Computed values

Crystal; Symmetry; System; Functional; Remark; Result
HfV2O6(110) slab; C2/m, #12; 9.7 Å film; PBEsol; -; electron affinity 4.41 eV
Nb2WMoC4; P3m1; -; PBEsol; -; lowest ω_opt(Γ) (< 0 if imaginary) 108.2 cm^-1
Ni2AgIn; P-3m1, #164; -; r²SCAN+rVV10; doubtful: it includes the strain energy of another functional's geometry; formation energy per atom 0.10 eV/atom
Zr3Au2Zn4; -; (001) film, about 14 Å thick ({10-11} on the underlying hexagonal axes), with Cu for the outermost Zn; PBEsol; -; E_vac − EF 4.12 eV